Calculated properties

1. clean TiN(100) surface, reaction RuO4 → RuO3* + O* at a full inhibitor layer of butylamine (bound by BuNH2 → C4H10N* + ½ H2; 5.6 per nm²), supercell area of 1.78 nm²: r²SCAN+rVV10 (remark: not checked against measurements; other bonds change too; the inhibitors move aside, over an unknown barrier) adsorbed-product state energy with respect to the isolated reactants -5.82 eV
2. a-HfAl<sub>2</sub>O<sub>5</sub>, reaction Al-O + H2O → Al-OH + H-O of one molecule with one Al-O bond, at a representative 1.77 Å Al–O bond, with the attacked Al coordinated by 4 O, and the leaving O by 2 Al and 1 Hf at 113° and 142° to that bond: r²SCAN+rVV10 (remark: this method missed its lab check on reaction energies; a learned potential made the glass; other bonds change too; the search is unsure in glasses with a metal; the attacked bond doesn't fully break) E(product) − E(empty glass) − E(free molecule) 0.41 eV
3. the reaction BHCl* → BH* + Cl* on Cu(111): RPBE//rev-vdW-DF2 (remark: not checked against measurements) ΔE<sub>r</sub> (each adsorbed species calculated separately) 0.21 eV
4. AlH(CH<sub>3</sub>)<sub>2</sub>* + IrF<sub>6</sub>* -> AlH(CH<sub>3</sub>)<sub>2</sub>F* + IrF<sub>5</sub>* on Al/Ir-terminated IrAl (110): RPBE//rev-vdW-DF2 (remark: this method puts whole depositions too far uphill; a bond is so stretched that an adsorbate may be little more than its pieces; the surface itself rearranges) ΔE<sub>r</sub> (each adsorbed species calculated separately) -3.05 eV
5. on-surface decomposition Ni(CH<sub>3</sub>CH(CH<sub>3</sub>)NCHCHNC(CH<sub>3</sub>)CH<sub>3</sub>)* → Ni* + CH<sub>3</sub>CH(CH<sub>3</sub>)NCHCHNC(CH<sub>3</sub>)CH<sub>3</sub>* over Ni/Si-terminated NiSi(111): rev-vdW-DF2 (remark: this method puts whole depositions too far uphill; the surface itself rearranges) ΔE<sub>r</sub> (each adsorbed species calculated separately) -0.27 eV
6. CHCO(a) → CHC(a) + O(a) on the Mo(111) facet: optB88-vdW//rev-vdW-DF2 (remark: not checked against measurements) ΔE<sub>r</sub> (each adsorbed species calculated separately) -1.09 eV
7. clean W(110) surface, reaction HfI4 → HfI3* + I* at a full inhibitor layer of trimethoxy(propyl)silane (bound by Si(nPr)(OMe)3 → SiC5H13O2* + CH2O* + ½ H2; 2.0 per nm²), supercell area of 1.48 nm²: r²SCAN+rVV10 (remark: not checked against measurements; the inhibitors move aside, over an unknown barrier) adsorbed-product state energy with respect to the isolated reactants -1.26 eV
8. the reaction Al(Me-amd)(C2H5)2* → Al(C2H5)2* + Me-amd* on Al/Sc-terminated Al3Sc(111), Me-amd: N,N'-dimethylacetamidinate: RPBE//rev-vdW-DF2 (remark: this method puts whole depositions too far uphill) ΔE<sub>r</sub> (each adsorbed species calculated separately) -0.15 eV
9. Si<sub>0.5</sub>Ge<sub>0.5</sub>(100) 2×1 with a single H bonded to each dimer atom, etch step (*Si)2GeH2 + H(g) → (*Si)GeH3 + *Si• (H• breaking the Ge-Si back bond, from the Ge side; once the site has reacted with 1 H2), initial bond lengths at one Ge site: Ge–H 1.53 and 1.54 Å, Ge–Si 2.39 and 2.40 Å, cell area 1.22 nm²: RPBE//r²SCAN+rVV10 (remark: not checked against measurements; one random arrangement of the alloy) product energy with respect to the separated reactants -0.87 eV
10. the reaction Ta(CH3)Cl2* → Ta(CH3)Cl* + Cl* on Al-terminated Al3Ta(110): r²SCAN+rVV10//rev-vdW-DF2 (remark: this method puts whole depositions too far uphill) ΔE<sub>r</sub> (each adsorbed species calculated separately) 0.33 eV
11. PH* → H* + P* on Ru(0001): RPBE//rev-vdW-DF2 (remark: not checked against measurements) ΔE<sub>r</sub> (each adsorbed species calculated separately) -0.51 eV
12. amorphous Si3N4 with 4.3 NH2 and 4.3 NH per nm², reaction N-[C2H6ClSi]* + HfCl4 → N-HfCl3* + [C2H6ClSi]Cl at a full inhibitor layer of dichlorodimethylsilane (bound by SiMe2Cl2 + H* → SiC2H6Cl* + HCl; 2.6 per nm²), 1.16 nm² cell: ωB97M-V//r²SCAN+rVV10 (remark: not checked against measurements; its edge-sharing tetrahedra may be unusually reactive; one patch of a glass that a learned potential made; the slab has a lower form) adsorbed-product state energy with respect to the isolated reactants 0.27 eV, reaction energy to the fully separated products, referenced to the separated reactants 0.67 eV
13. CH<sub>3</sub>CHCH<sub>2</sub>* dissociation to CH<sub>2</sub>CHCH<sub>2</sub>* + H* on Si-terminated IrSi(011) (cell axes ordered b < a < c): rev-vdW-DF2 (remark: not checked against measurements) ΔE<sub>r</sub> (each adsorbed species calculated separately) -0.17 eV
14. amorphous SiO<sub>2</sub> with 4.1 OH per 100 Å² of surface, reaction C2H5O* + H* → EtOH at a full inhibitor layer of ethanol (bound by EtOH + OH* → C2H5O* + H2O; 3.4 per nm²), supercell area of 1.45 nm²: HSE06-D3(BJ)//r²SCAN+rVV10 (remark: r2SCAN+rVV10 missed its lab check on layers' densities and losses; one patch of a glass that a learned potential made; the slab has a lower form) reaction energy ΔE, products fully separated 2.13 eV
15. a-Al<sub>2</sub>O<sub>3</sub> with 7.2 F/nm², reaction SiMe3(NMe2) → SiMe3* + NMe2* (SiMe3(NMe2) = (dimethylamino)trimethylsilane), supercell area of 1.11 nm²: ωB97M-V//r²SCAN+rVV10 (remark: not checked against measurements; a product has no bond to the surface, and might desorb; one patch of a glass that a learned potential made; the slab has a lower form) adsorbed-product state energy with respect to the isolated reactants -0.95 eV
16. CH<sub>3</sub>NH<sub>2</sub>_ads → CH<sub>3</sub>NH_ads + H_ads on silicon-terminated TiSi<sub>2</sub>(111) with the C54 structure: optB88-vdW//rev-vdW-DF2 (remark: not checked against measurements) ΔE<sub>r</sub> (each adsorbed species calculated separately) -0.35 eV